{"formula": "Cs1 I5 Mg1 Rb2", "sg": "Immm", "xc": "r2SCAN+D3(BJ)-ATM", "remark": "doubtful", "direction-averaged hole mass mh (harmonic mean) [m_e]": 1.382}